First-principles data

At the PBE0-D3(BJ)//ωB97X-D3(BJ) level, the gas-phase dissociative electron attachment e⁻ + PCl2(SMe) → PCl2 + SMe⁻ (remark: not checked against measurements) shows a 0 K thermochemical threshold energy of 0.92 eV. According to r2SCAN-D4//PBE0-D3(BJ), the gas-phase reaction GaMe2(GeH3) → GaMe2 + GeH3 (remark: not checked against measurements) has a DH_298 (bond dissociation enthalpy) of 267.5 kJ mol⁻¹. At the rev-vdW-DF2 level, I/CoSi(100) (Co/Si termination, O precoverage 7.7 nm⁻²) (A = 1.17 nm²) (remark: this method missed its lab check on clean surfaces; the surface itself rearranges; the layer rearranges into a lower form than its reference; the layer has a lower arrangement that the search missed) shows a ΔE_ads (negative for stable adsorption) of -2.65 eV and a coverage-induced change in adsorption energy from the clean surface (positive if weaker) of 0.05 eV. According to r2SCAN, cobalt incorporated on the aluminum sublattice in tetragonal Al₃Zr (zirconium trialuminide) [No. 139] (Al 4c site, D0_23 structure) has a ΔV_rel, 200-site supercell of -3.3 Å^3, a nearest defect atom–Al distance of 2.71 Å, a net atomic charge of the Co defect atom from Bader analysis of -0.96 e and an on-site magnetic moment of the Co point defect, component along the net moment of the supercell of 1.71 μ_B. At the r2SCAN level, a regular C-C bond with added H near the interface of SiO2 on the polar faces of 4H-SiC (model 4) (d = 1.1 Å into 4H-SiC, interface 1: SiO₂/Si-face 4H-SiC(0001)) (remark: one site in one model; the passivant doesn't stay bonded at the defect; this method missed its lab check) shows an O–H separation at charge state +1 of 1.008 Å, a harmonic wavenumber of the O-H stretching vibration for charge state +1 of 2914 1/cm, an O-H stretch wavenumber with anharmonic correction, charge +1 of 2494 1/cm, a harmonic ω(O-D) at charge state +1 of 2121 1/cm and an anharmonically corrected O-D stretch wavenumber for charge state +1 of 1905 1/cm. According to transition-state theory on ωB97M(2)//PBE0-D3(BJ), the gas-phase reaction Hf(tBu)Cl3 → HfHCl3 + Me2C=CH2 (remark: not checked against measurements) has a log10(k∞/s⁻¹) at 200 °C of -1.6, a log10(k∞/s⁻¹) at 300 °C of 1.1 and a log10(k∞/s⁻¹) at 400 °C of 3.0. At the HSE06 level, Ni3ZnB2 [C2/m] (r2SCAN structure, axes b < c < a) shows a ρ×λ figure of merit (constant mean free path, from the isotropic average of the conductivity tensor) of 14.8 ×10⁻¹⁶ Ω m². According to LAK on r2SCAN geometries, a Ga atom (bonded to 4 O; 3.34 Å from the defect) at an O vacancy holding one H (charge -1; as H on metal; the missing O was bonded to 2 In and 1 Zn; nearest metals In at 1.9 Å, In at 2.0 Å, In at 2.6 Å, Ga at 3.2 Å and Ga at 3.3 Å) in a-InGaZnO₄ (cooling rate 270 K/ps) (remark: such values missed their lab check; a learned potential made the glass; metals trap two of the electrons, and in HSE06 such forms are almost never as stable as charge +1; includes a lasting rearrangement of the glass) has a nuclear quadrupole coupling constant C_Q of ⁷¹Ga of 21.6 MHz. At the LC-ωPBE-D3(BJ)/SMD//B3LYP-D4 with no outer waters level, the aqueous conversion of [Ru(C3H3O4)(H2O)4]²⁺ (octahedral, doublet, ligand bound by 2 carboxyl O, protonated at carboxyl O) to [Ru(C3H3O4)(H2O)5]²⁺ (octahedral, doublet, ligand bound by 1 carboxyl O, protonated at carboxyl O) (balanced by liquid water; ligand, in any protonation state: malonate) (remark: not checked against measurements) shows a standard free energy change ΔG° at 25 °C of 5.1 kJ mol⁻¹. At the r2SCAN+rVV10//rev-vdW-DF2 level, the reaction Al(C2H5)(EtCp)* → Al(EtCp)* + C2H5* on Al/Ni-terminated NiAl(110) (remark: the same calculation in rev-vdW-DF2 missed its lab check) shows an activation energy from the adsorbed reactant of 0.18 eV. According to transition-state theory on optB88-vdW//r2SCAN+rVV10, the reaction O-H* + MoO2Cl2 → O-MoO2Cl* + HCl at a full inhibitor layer of tris(dimethylamino)(methyl)silane (bound by SiMe(NMe2)3 + H* → SiC5H15N2* + C2H7N; 1.8 per nm²) on amorphous Al2O3 with 7.2 OH per nm² (1.11 nm² cell, gas at 10 Pa) (remark: not checked against measurements; one patch of a glass that a learned potential made; other bonds change too; the slab has a lower form; with estimated vibrations) has an Arrhenius activation energy Ea with the adsorbed state as initial state, T = 400 °C of 1.17 eV, a log10 of the surface reaction rate constant relative to the adsorbed state, k in s⁻¹, T = 400 °C of 4.5, a log10(k_−1/s⁻¹) for the reverse step at 400 °C of 9.7 and a log10 of the reaction probability at 400 °C of -4.3. According to r2SCAN+rVV10//rev-vdW-DF2, chd adsorbed on Ru(0001) precovered with 9.8 O per nm² (1.02 nm² cell, chd: 1,3-cyclohexadiene) (remark: the same calculation in rev-vdW-DF2 missed its lab check on clean surfaces; the layer rearranges into a higher form than its reference, and a lower one may exist) has a ΔE_ads (negative for stable adsorption) of -1.85 eV and a coverage-induced change in adsorption energy from the clean surface (positive if weaker) of 1.03 eV.